Relaxed structures from a DFT study of Cu on In's site at the In core of the perfect 60° dislocation in InP (F-43m)

They can include metastable forms and reference structures, such as a clean host or a free molecule. Learned potentials proposed many of the starting structures, and made any amorphous part.

The defect in the dipole's cell (CuIn287P288, charge +2, net moment 1 μB), relaxed in r2SCAN:
576
Lattice="19.6787 -20.5315 -0.9592 23.5939 20.5315 0.4259 0 0 16.707" pbc="T T T"
P 25.835 -0.459 -0.329
P 23.932 -3.837 -0.071
In 19.054 -2.962 -0.078
In 26.347 -2.99 -0.06
P 16.705 -3.863 0.03
P 21.712 -7.24 0.118
P 29.047 -7.23 0.131
In 24.12 -6.399 0.085
P 31.441 -3.686 0.065
P 21.504 -17.531 0.217
In 23.965 -16.656 0.206
P 24.128 -14.092 0.225
In 26.575 -13.265 0.229
P 26.625 -10.683 0.189
In 21.785 -9.8 0.198
In 29.059 -9.833 0.214
In 16.91 -6.403 0.203
In 31.467 -6.306 0.182
P 11.415 -0.63 0.216
In 16.855 -16.602 0.283
P 16.963 -14.066 0.345
In 19.363 -13.208 0.266
P 19.384 -10.657 0.262
In 14.629 -9.833 0.399
P 14.553 -7.303 0.406
In 12.056 -3.081 0.441
In 33.934 -2.905 0.449
P 12.249 -10.691 0.541
In 9.822 -6.612 0.646
P 42.1 -0.457 0.601
In 37.777 0.681 0.663
P 7.41 -7.334 0.772
P 9.797 -4.123 0.808
P 38.011 3.158 0.803
In 5.346 -2.934 0.937
P 34.165 -0.362 0.928
In 35.867 7.328 0.899
In 33.543 4.077 0.963
P 33.462 6.578 1.015
P 6.024 -0.446 1.141
In 1.292 0.472 1.114
P 31.21 3.127 1.086
In 31.02 10.679 1.116
In 8.549 0.398 1.164
P 9.207 2.902 1.194
In 28.683 7.33 1.19
P 28.628 9.859 1.215
In 31.852 0.69 1.346
In 11.792 3.616 1.282
P 11.772 6.256 1.256
P 26.327 6.415 1.305
In 14.188 7.21 1.319
P 14.205 9.823 1.255
P 21.485 9.818 1.343
In 16.637 10.68 1.325
In 23.884 10.691 1.31
P 23.947 13.25 1.349
P 16.711 13.268 1.332
In 26.341 14.148 1.302
P 16.864 2.963 1.444
In 26.485 3.87 1.355
P 19.119 6.396 1.382
In 21.525 7.255 1.37
In 19.159 14.095 1.37
P 19.379 16.664 1.44
P 26.535 16.699 1.401
In 21.839 17.548 1.444
P 14.922 -0.537 1.475
P 24.137 2.958 1.47
In 19.276 3.832 1.473
In 17.275 0.417 1.63
P 22.194 -0.45 1.721
P 29.59 -0.392 1.712
In 24.572 0.426 1.716
P 20.28 -3.836 2.031
In 22.669 -2.98 1.994
P 27.664 -3.801 2.069
In 15.498 -2.988 2.1
In 30.104 -2.924 2.124
P 25.368 -7.239 2.187
In 20.491 -6.389 2.2
In 27.791 -6.383 2.208
In 20.352 -16.651 2.312
P 20.521 -14.092 2.349
In 22.94 -13.226 2.315
P 22.988 -10.66 2.289
P 30.273 -10.731 2.316
In 25.411 -9.815 2.272
P 18.108 -7.259 2.293
P 32.717 -7.174 2.298
P 17.926 -17.56 2.359
In 18.19 -9.809 2.357
In 35.179 -6.359 2.446
In 15.801 -13.22 2.453
P 15.806 -10.681 2.48
In 13.36 -6.475 2.507
P 13.215 -3.953 2.511
P 35.318 -3.769 2.476
In 37.836 -2.995 2.543
In 11.048 -9.905 2.648
P 11.012 -7.396 2.717
P 38.481 -0.473 2.743
In 40.986 0.445 2.702
Cu 34.431 0.796 2.829
In 6.281 -6.445 2.877
In 8.764 -3.17 2.922
In 36.85 3.953 2.947
P 6.366 -3.909 3.008
P 34.522 3.021 3.016
P 37.003 6.475 2.983
In 32.269 7.361 3.123
P 2.425 -0.427 3.195
In 4.897 0.469 3.225
In 29.991 3.953 3.191
P 29.899 6.483 3.242
P 32.222 9.876 3.187
P 9.513 -0.728 3.283
P 5.47 2.994 3.252
In 7.981 3.801 3.278
P 8.1 6.382 3.282
In 10.566 7.185 3.332
In 13.001 10.739 3.33
In 27.45 10.716 3.312
In 13.572 0.287 3.447
P 13.14 2.855 3.394
P 27.686 2.996 3.443
P 15.454 6.376 3.424
In 25.125 7.274 3.396
P 17.858 9.821 3.418
P 25.071 9.826 3.39
In 20.279 10.673 3.432
P 27.479 13.256 3.378
In 22.772 14.114 3.444
In 15.561 3.793 3.501
In 22.917 3.842 3.542
P 22.742 6.397 3.46
In 17.876 7.243 3.461
P 20.354 13.242 3.456
P 22.993 16.674 3.524
In 25.416 17.589 3.499
P 20.531 2.973 3.578
In 28.222 0.503 3.727
P 25.865 -0.45 3.81
P 18.553 -0.444 3.758
In 20.936 0.431 3.771
P 23.933 -3.835 4.109
In 19.054 -2.962 4.098
In 26.347 -2.981 4.121
P 16.704 -3.864 4.207
P 21.711 -7.245 4.295
P 29.086 -7.194 4.309
In 24.119 -6.398 4.263
P 31.571 -3.584 4.256
P 21.507 -17.531 4.393
In 23.967 -16.653 4.382
P 24.134 -14.087 4.402
In 26.581 -13.255 4.405
In 19.344 -13.23 4.443
P 19.378 -10.673 4.439
P 26.639 -10.669 4.366
In 21.779 -9.807 4.375
In 29.075 -9.805 4.39
In 16.908 -6.404 4.38
In 31.512 -6.229 4.362
P 11.414 -0.632 4.386
In 16.788 -16.668 4.45
P 16.948 -14.116 4.523
In 14.624 -9.835 4.579
P 14.551 -7.304 4.584
In 12.054 -3.082 4.618
In 34.182 -2.794 4.568
P 12.243 -10.692 4.724
In 9.821 -6.614 4.822
P 42.108 -0.464 4.771
P 34.802 -0.282 4.754
In 37.295 0.466 4.813
P 7.408 -7.335 4.948
P 9.794 -4.124 4.985
P 37.986 2.958 4.96
In 5.345 -2.933 5.114
In 33.486 4.033 5.1
In 35.85 7.326 5.086
P 33.451 6.548 5.191
P 6.024 -0.446 5.316
In 8.55 0.399 5.341
In 1.295 0.471 5.285
P 31.131 3.156 5.292
In 28.686 7.323 5.334
In 31.019 10.678 5.289
P 9.209 2.903 5.371
P 11.774 6.258 5.434
P 14.207 9.827 5.432
P 28.627 9.854 5.381
In 11.794 3.618 5.46
In 26.479 3.866 5.529
P 26.328 6.412 5.476
In 14.19 7.213 5.497
In 21.525 7.255 5.545
P 21.485 9.818 5.519
In 16.638 10.689 5.498
In 23.884 10.692 5.484
P 16.709 13.278 5.495
P 23.945 13.251 5.525
In 19.155 14.113 5.54
In 26.339 14.149 5.476
P 16.864 2.964 5.62
P 24.131 2.958 5.639
In 19.275 3.832 5.647
P 19.119 6.396 5.557
P 19.359 16.684 5.596
P 26.534 16.7 5.577
In 21.827 17.545 5.613
P 14.921 -0.536 5.651
In 17.274 0.417 5.804
P 22.195 -0.45 5.885
P 29.357 -0.426 5.893
In 24.576 0.426 5.854
P 20.278 -3.837 6.207
P 27.679 -3.806 6.239
In 22.666 -2.98 6.17
In 15.496 -2.987 6.276
In 30.125 -2.906 6.28
In 31.438 0.857 6.326
In 25.412 -9.816 6.446
P 25.371 -7.241 6.362
In 20.49 -6.39 6.377
In 27.795 -6.383 6.379
P 17.921 -17.565 6.526
In 20.343 -16.653 6.482
P 20.52 -14.096 6.524
In 22.938 -13.227 6.489
P 22.989 -10.661 6.464
P 30.276 -10.723 6.491
In 18.192 -9.81 6.531
P 18.108 -7.261 6.468
P 32.726 -7.162 6.475
In 15.806 -13.221 6.621
In 35.189 -6.361 6.62
P 15.81 -10.683 6.654
In 13.359 -6.472 6.684
P 13.214 -3.95 6.689
P 35.367 -3.776 6.661
In 37.876 -2.974 6.744
In 11.045 -9.899 6.827
P 11.012 -7.391 6.895
P 38.502 -0.459 6.852
In 40.962 0.444 6.852
In 34.087 0.684 7.023
In 6.279 -6.444 7.053
In 8.761 -3.169 7.099
In 36.954 3.935 7.064
P 6.363 -3.908 7.186
P 34.57 3.17 7.204
P 37.017 6.462 7.151
In 32.267 7.364 7.288
P 2.427 -0.428 7.368
In 4.898 0.469 7.4
P 5.471 2.995 7.427
In 29.934 4.051 7.351
P 29.874 6.557 7.433
P 32.222 9.88 7.362
P 9.511 -0.726 7.459
In 7.983 3.803 7.454
P 8.102 6.385 7.457
In 10.567 7.191 7.508
In 13.003 10.747 7.505
In 27.448 10.718 7.478
In 13.572 0.287 7.624
P 13.142 2.856 7.572
P 27.663 3.006 7.632
P 15.457 6.377 7.601
P 22.743 6.398 7.635
In 17.879 7.245 7.637
In 25.125 7.276 7.567
P 17.859 9.823 7.591
P 25.069 9.828 7.566
In 20.279 10.678 7.607
P 20.351 13.248 7.625
P 27.477 13.259 7.551
In 22.771 14.116 7.62
In 15.565 3.794 7.679
In 22.913 3.842 7.716
P 22.988 16.676 7.696
In 25.412 17.588 7.674
P 20.528 2.973 7.753
P 18.552 -0.445 7.93
In 20.935 0.432 7.938
In 28.082 0.489 7.923
P 25.764 -0.474 8.001
P 23.93 -3.844 8.283
In 19.051 -2.963 8.274
In 26.346 -2.992 8.288
In 24.117 -6.405 8.438
P 16.702 -3.865 8.383
P 31.572 -3.576 8.437
P 26.64 -10.669 8.542
P 21.709 -7.248 8.471
P 29.087 -7.192 8.485
In 31.514 -6.231 8.539
P 21.507 -17.531 8.563
In 16.809 -16.67 8.628
In 23.966 -16.653 8.555
P 24.134 -14.087 8.577
In 26.581 -13.254 8.581
In 19.347 -13.231 8.618
P 19.379 -10.674 8.615
In 21.779 -9.81 8.551
In 29.076 -9.805 8.566
In 16.907 -6.406 8.555
P 11.413 -0.627 8.566
P 16.952 -14.116 8.696
In 14.624 -9.836 8.752
P 14.55 -7.306 8.759
In 12.054 -3.078 8.797
In 34.191 -2.894 8.76
P 12.246 -10.7 8.896
P 42.109 -0.455 8.929
In 9.82 -6.608 8.999
In 37.462 0.44 8.984
P 7.409 -7.331 9.124
P 35 -0.422 9.084
P 38.008 2.961 9.134
P 9.795 -4.119 9.162
In 5.339 -2.933 9.291
In 33.46 4.069 9.307
In 35.86 7.316 9.251
P 31.101 3.196 9.438
P 33.448 6.574 9.37
P 6.02 -0.445 9.495
In 8.548 0.398 9.518
In 1.293 0.471 9.456
P 9.208 2.903 9.547
In 28.659 7.365 9.525
In 31.019 10.682 9.465
In 11.793 3.618 9.636
P 11.774 6.259 9.609
P 14.208 9.828 9.607
P 28.618 9.886 9.563
In 26.458 3.875 9.709
P 19.122 6.4 9.736
P 26.317 6.421 9.657
In 14.19 7.214 9.672
In 21.529 7.258 9.724
P 21.484 9.823 9.697
In 16.641 10.684 9.674
In 23.886 10.693 9.663
P 16.715 13.271 9.672
P 23.942 13.253 9.704
In 19.16 14.106 9.719
In 26.338 14.146 9.655
P 14.926 -0.534 9.828
P 16.87 2.965 9.798
P 24.115 2.962 9.822
In 19.281 3.834 9.828
P 19.381 16.673 9.788
P 26.527 16.7 9.755
In 21.84 17.553 9.795
In 17.28 0.418 9.981
P 22.16 -0.459 10.068
P 29.328 -0.424 10.05
In 24.525 0.428 10.051
In 22.66 -2.986 10.342
P 20.273 -3.841 10.382
P 27.674 -3.806 10.414
In 31.421 0.866 10.367
P 25.37 -7.243 10.538
In 15.497 -2.987 10.453
In 30.115 -2.901 10.456
P 22.99 -10.661 10.641
In 25.413 -9.817 10.623
P 18.105 -7.263 10.644
In 20.487 -6.393 10.551
In 27.794 -6.384 10.554
P 17.941 -17.562 10.706
In 20.358 -16.651 10.658
P 20.524 -14.093 10.701
In 22.941 -13.226 10.665
P 30.274 -10.727 10.668
In 18.19 -9.812 10.705
P 32.724 -7.169 10.652
In 15.807 -13.223 10.791
P 15.808 -10.684 10.829
In 35.193 -6.394 10.806
In 13.361 -6.47 10.859
P 13.215 -3.948 10.865
P 35.376 -3.814 10.861
In 37.887 -2.991 10.928
In 11.048 -9.896 10.996
In 41.01 0.443 11.033
P 11.013 -7.388 11.069
P 38.567 -0.485 11.061
In 6.28 -6.443 11.23
In 34.045 0.675 11.213
In 36.953 3.934 11.223
In 8.762 -3.166 11.276
P 37.015 6.459 11.324
P 6.364 -3.907 11.361
P 34.568 3.156 11.375
P 2.416 -0.424 11.548
In 29.911 4.079 11.514
In 32.264 7.377 11.47
P 32.222 9.89 11.541
P 9.514 -0.725 11.636
In 4.891 0.469 11.578
P 5.467 2.994 11.604
In 7.98 3.801 11.63
P 8.101 6.383 11.634
P 29.867 6.581 11.603
P 13.142 2.855 11.747
In 10.566 7.187 11.684
P 25.07 9.828 11.747
In 13.001 10.74 11.68
In 27.448 10.72 11.672
P 27.477 13.26 11.733
In 13.569 0.284 11.798
P 27.656 3.007 11.803
P 15.458 6.376 11.776
P 22.744 6.398 11.817
In 17.878 7.248 11.815
In 25.127 7.276 11.756
P 17.857 9.828 11.774
In 20.278 10.681 11.787
P 20.347 13.252 11.814
In 22.768 14.12 11.8
P 20.533 2.974 11.938
In 15.564 3.793 11.854
In 22.919 3.842 11.908
P 22.982 16.682 11.885
In 25.409 17.59 11.856
P 18.553 -0.443 12.116
In 20.936 0.432 12.133
In 28.066 0.488 12.091
P 25.75 -0.475 12.173
P 23.92 -3.847 12.456
In 19.053 -2.962 12.451
In 26.332 -2.994 12.459
P 21.705 -7.25 12.646
In 24.112 -6.407 12.612
P 16.704 -3.864 12.56
P 31.561 -3.585 12.608
P 21.508 -17.53 12.746
In 23.968 -16.653 12.736
P 26.638 -10.672 12.719
In 21.778 -9.81 12.727
In 29.075 -9.811 12.744
P 29.081 -7.198 12.66
In 16.909 -6.403 12.732
In 31.508 -6.242 12.716
P 11.415 -0.627 12.748
In 16.824 -16.659 12.799
P 24.134 -14.088 12.754
In 26.581 -13.257 12.758
In 19.349 -13.228 12.794
P 19.378 -10.672 12.79
P 16.953 -14.109 12.87
In 14.626 -9.832 12.926
P 14.551 -7.303 12.934
In 34.179 -2.929 12.947
In 12.055 -3.078 12.973
P 12.246 -10.689 13.068
P 42.107 -0.459 13.129
In 37.473 0.466 13.136
In 9.822 -6.61 13.175
P 35.037 -0.457 13.236
P 7.409 -7.33 13.302
P 9.796 -4.12 13.338
P 38.021 2.974 13.296
In 35.86 7.33 13.418
In 5.345 -2.933 13.468
In 33.469 4.069 13.481
P 33.453 6.574 13.544
In 1.297 0.472 13.646
P 31.095 3.236 13.578
In 31.019 10.684 13.645
P 6.019 -0.445 13.671
In 8.547 0.397 13.693
P 9.207 2.902 13.724
In 28.676 7.341 13.726
P 28.625 9.868 13.75
In 11.792 3.615 13.811
P 11.773 6.256 13.785
P 26.326 6.414 13.842
In 14.19 7.209 13.848
P 14.208 9.822 13.782
In 23.884 10.694 13.841
In 26.34 14.149 13.834
In 26.489 3.868 13.905
P 19.12 6.398 13.912
In 21.526 7.256 13.901
P 21.485 9.82 13.872
In 16.638 10.687 13.86
P 16.705 13.278 13.875
P 23.945 13.253 13.879
In 19.151 14.11 13.909
P 26.533 16.701 13.932
P 14.923 -0.537 14.005
P 16.866 2.964 13.975
P 24.139 2.961 14.01
In 19.276 3.833 14.005
P 19.353 16.684 14
In 21.824 17.55 13.985
P 29.316 -0.437 14.202
In 17.274 0.417 14.161
P 22.191 -0.449 14.259
In 24.569 0.429 14.254
In 31.439 0.844 14.292
In 22.666 -2.981 14.522
P 20.278 -3.836 14.56
P 27.648 -3.82 14.582
In 15.498 -2.988 14.63
In 30.078 -2.922 14.611
P 25.36 -7.249 14.713
In 20.491 -6.389 14.729
In 27.782 -6.397 14.728
In 20.356 -16.649 14.839
In 22.939 -13.228 14.842
P 22.985 -10.663 14.818
P 30.272 -10.733 14.845
In 25.407 -9.822 14.799
P 18.108 -7.258 14.821
P 32.716 -7.183 14.827
P 17.928 -17.551 14.892
P 20.521 -14.091 14.879
In 18.192 -9.807 14.882
In 15.807 -13.215 14.964
P 15.809 -10.677 15.004
In 13.361 -6.473 15.036
In 35.171 -6.364 15.004
P 13.216 -3.951 15.041
P 35.295 -3.768 15.111
In 37.823 -2.999 15.138
In 11.05 -9.9 15.175
P 11.013 -7.391 15.246
In 41 0.454 15.222
P 38.493 -0.467 15.26
In 34.015 0.659 15.294
In 6.281 -6.444 15.408
In 36.946 3.955 15.363
P 6.367 -3.908 15.538
In 8.765 -3.168 15.452
P 34.581 3.127 15.542
P 37.011 6.476 15.493
In 32.271 7.373 15.648
P 2.424 -0.426 15.73
In 29.983 4.013 15.735
P 32.224 9.886 15.717
P 9.516 -0.726 15.813
In 4.896 0.468 15.757
P 5.469 2.994 15.783
In 7.981 3.8 15.807
P 8.099 6.381 15.812
P 29.892 6.527 15.798
In 27.45 10.717 15.849
P 13.14 2.854 15.924
In 10.565 7.183 15.86
In 25.125 7.277 15.931
P 25.07 9.829 15.922
In 13.001 10.73 15.854
P 27.479 13.258 15.91
In 13.57 0.285 15.976
P 27.704 2.988 15.997
In 15.561 3.792 16.031
P 15.454 6.375 15.954
P 22.743 6.397 15.993
In 17.877 7.242 15.991
P 17.859 9.82 15.951
In 20.279 10.673 15.962
P 20.355 13.241 15.985
In 22.772 14.114 15.977
In 25.417 17.589 16.031
P 20.531 2.974 16.112
In 22.918 3.842 16.081
P 22.994 16.675 16.057
P 18.554 -0.443 16.291
In 20.937 0.432 16.309
In 28.182 0.476 16.32
